Simulation summary

Task: estimate the PET-MAD-S 1.6 (machine-learned potential) result for VTaC<sub>2</sub> (P-6).
Answer: incompressibility 242 GPa